an adlayer of CN on Mo(111) (1.2 nm² cell) was studied in RPBE//rev-vdW-DF2 (remark: the surface itself rearranges; a forced packing, past saturation), where its mean formation energy per adsorbate at 15.8 per nm², referenced to CH4(g), NH3(g) and H2(g) equals 2.72 eV and its mean formation energy per adsorbate at 17.5 per nm², referenced to CH4(g), NH3(g) and H2(g) equals 2.98 eV.

layer of Mo adatoms on the Si-terminated (112) surface of tetragonal MoSi2 (slab area 1.24 × 10⁻¹⁴ cm² per cell) was studied in optB88-vdW//rev-vdW-DF2 (remark: not checked against measurements; the surface itself rearranges; at best metastable in rev-vdW-DF2; lies above a mixture of thinner and denser layers in rev-vdW-DF2; may be far too high, as forms that rebuild the surface were set aside), where its ΔE_f per adsorbate at 12.9 nm^-2 vs. Mo(s), mean equals 0.65 eV.

an adlayer of NH on Ru(10-11) (0.93 nm² cell) was studied in r2SCAN+rVV10//rev-vdW-DF2 (remark: the surface itself rearranges; a forced packing, past saturation), where its integral formation energy per adsorbate at 16.2 nm⁻², NH3(g)/H2(g) references equals 0.36 eV.

an adlayer of Cp on Ru/Si-terminated CsCl-type RuSi(110) (slab area 0.97 × 10⁻¹⁴ cm² per cell) was studied in rev-vdW-DF2 (remark: not checked against measurements), where its integral formation energy per adsorbate at 1.0 nm⁻², CH4(g)/H2(g) references equals 5.10 eV, its integral formation energy per adsorbate at 2.1 nm⁻², CH4(g)/H2(g) references equals 5.05 eV, its integral formation energy per adsorbate at 3.1 nm⁻², CH4(g)/H2(g) references equals 5.33 eV and its integral formation energy per adsorbate at 4.1 nm⁻², CH4(g)/H2(g) references equals 5.49 eV.

Within r2SCAN+rVV10//rev-vdW-DF2, an adsorbed layer of CH3O on Si-terminated C54-TiSi2(111) (slab area 1.36 × 10⁻¹⁴ cm² per cell) (remark: not checked against measurements) is found to have a mean formation energy per adsorbate at 0.7 per nm², referenced to CH4(g), H2O(g) and H2(g) of 0.17 eV.

the (100) facet of CoSi, Co/Si-terminated, with adsorbed CH2CHCH2 (slab area 1.17 × 10⁻¹⁴ cm² per cell) was studied in RPBE//rev-vdW-DF2 (remark: not checked against measurements), where its integral formation energy per adsorbate at 0.9 nm⁻², CH4(g)/H2(g) references equals 2.90 eV, its integral formation energy per adsorbate at 1.7 nm⁻², CH4(g)/H2(g) references equals 2.96 eV, its integral formation energy per adsorbate at 2.6 nm⁻², CH4(g)/H2(g) references equals 3.06 eV, its integral formation energy per adsorbate at 3.4 nm⁻², CH4(g)/H2(g) references equals 3.14 eV, its integral formation energy per adsorbate at 4.3 nm⁻², CH4(g)/H2(g) references equals 3.43 eV and its integral formation energy per adsorbate at 5.1 nm⁻², CH4(g)/H2(g) references equals 3.87 eV.

Within RPBE//rev-vdW-DF2, an adlayer of NiCp on Si-terminated NiSi2(111) (slab area 1.54 × 10⁻¹⁴ cm² per cell) (remark: not checked against measurements; at best metastable in rev-vdW-DF2) is found to have an E_form per adsorbate (mean, 3.3 nm⁻², reference states Ni(s), CH4(g), H2(g)) of 6.48 eV and an E_form per adsorbate (mean, 5.9 nm⁻², reference states Ni(s), CH4(g), H2(g)) of 7.77 eV.

Within optB88-vdW//rev-vdW-DF2, Br overlayer of adatoms on Si-terminated NbSi2(10-12) (slab area 1.53 × 10⁻¹⁴ cm² per cell) (remark: not checked against measurements; the surface itself rearranges) is found to have an average formation energy per adsorbate with respect to Br2 gas, 6.5 adsorbates/nm² of -1.87 eV, an average formation energy per adsorbate with respect to Br2 gas, 7.8 adsorbates/nm² of -1.74 eV and an average formation energy per adsorbate with respect to Br2 gas, 9.1 adsorbates/nm² of -1.57 eV.